Q: What does r2SCAN+rVV10 give for a surface Mo atom (bonded to 10 Mo, and to O and C of the adsorbate; level with the adsorbate-free surface's top heavy atom; one of 2 alike) beside intact adsorbed Co(CO)3(NO) on clean Mo(110) surface (θ = 0.89 nm⁻²)?
A: The length of the shortest molybdenum–molybdenum bond is 2.65 Å, the longest Mo-Mo bond distance is 3.19 Å, the Mo–O bond length to the adsorbate is 2.18 Å and the Mo–C bond length to the adsorbate is 2.25 Å.